When 2H-AlP is calculated with r²SCAN + SOC, the valence-band spin splitting is 0.00 meV and the spin-orbit-induced spin splitting in the conduction band is 0.00 meV.
When SrI2-type EuI2 is calculated with r²SCAN+rVV10 shifted to the HSE06 gap, the refractive index at 589 nm for light polarized along a is 2.02, the index of refraction along b at a wavelength of 589 nm is 2.02 and the refractive index along the c axis at 589 nm is 2.04.
When Zn2PI (I-42d) is calculated with r2SCAN, the non-SOC r2SCAN band gap is 2.44 eV.
When Ti5FeSb3 (P63/mcm) is calculated with r2SCAN, the DOS at EF with SOC is 0.71 per eV per atom.
We ran r2SCAN on YRhZn3 (P2_1/m) (remark: metallic, and in good metals electrons carry most of the heat) and found that its bulk modulus divided by modulus of rigidity is 2.98, its longitudinal sound velocity is 4.28 km/s, its shear wave velocity is 2.06 km/s, its Debye sound velocity vD is 2.31 km/s, its ΘD is 268 K and its glass limit of κ_lat is 0.71 W/mK.
When Ba2Al3Ge (Pmm2) is calculated with r2SCAN, the g(EF) is 0.49 per eV per atom.
We ran r2SCAN on Ba3Rh2Sn3 (Cmcm) and found that its DOS at EF with SOC is 0.68 per eV per atom.
We ran r2SCAN on ErMnNi4 (F-43m) (remark: metallic, and in good metals electrons carry most of the heat) and found that its bulk modulus divided by modulus of rigidity is 2.36, its longitudinal sound velocity is 5.02 km/s, its shear wave velocity is 2.61 km/s, its Debye sound velocity vD is 2.92 km/s, its ΘD is 367 K and its glass limit of κ_lat is 1.0 W/mK.
We ran r²SCAN+rVV10 on NpTe2 (P4/nmm) and found that its calculated Eg is 0.00 eV.
We ran r2SCAN on ZnMnScS4 (Imma) and found that its saturation magnetic polarisation Js is 0.34 T and its degree of spin polarisation at the Fermi energy is 100 %.
We ran r²SCAN+U on BiCr2IrO8 (Cmmm) and found that its elastic tensor component C11 is 475 GPa, its elastic tensor component C12 is 24.0 GPa, its elastic tensor component C13 is 126 GPa, its elastic tensor component C22 is 398 GPa, its elastic tensor component C23 is 154 GPa and its elastic tensor component C33 is 436 GPa.
We ran r2SCAN on CuAl (Pmmn) (remark: metallic, and in good metals electrons carry most of the heat) and found that its bulk modulus divided by modulus of rigidity is 1.65, its longitudinal sound velocity is 6.34 km/s, its shear wave velocity is 3.67 km/s, its Debye sound velocity vD is 4.07 km/s, its ΘD is 513 K and its glass limit of κ_lat is 1.4 W/mK.
When Pd3AgZn4 (Pmmm) is calculated with r2SCAN, the 4d orbital population per Pd atom (occupied states) is 9.6, the occupied Pd 4d band center relative to the Fermi level is -3.29 eV, the 4d orbital population per Ag atom (occupied states) is 9.9, the occupied Ag 4d band center relative to the Fermi level is -5.62 eV, the 3d orbital population per Zn atom (occupied states) is 10 and the occupied Zn 3d band center relative to the Fermi level is -7.57 eV.
When Na3Ca2NpSe6 (C2/m) is calculated with r²SCAN+rVV10, the density of states effective mass for electrons is 5.9 m₀, the effective density of states for electrons at T = 300 K is 3.6e+20 cm^-3, the energy offset of the next same-spin conduction band is 0.00 eV, the effective mass of a hole (m*h) is 4.9 m₀, the valence band DOS mass is 5.0 m₀ and the effective valence band density of states (300 K) is 2.8e+20 cm^-3.
We ran r²SCAN shifted to the HSE06 gap on Sr2MgRhO5 (Cmc2_1) and found that its photon energy at which the direct absorption coefficient reaches 10 μm⁻¹ is 1.63 eV and its photovoltaic efficiency limit of a 0.5 μm film from direct optical transitions is 27.3 %.
When Na4Sn3S8 (C2/c) is calculated with r2SCAN, the hydrostatic pressure coefficient of the energy gap is 112 meV/GPa, the calculated V(dE_g/dV) is -3.32 eV, the calculated V(∂Eg^dir/∂V) is -2.31 eV and the bulk modulus (K) is 29.8 GPa.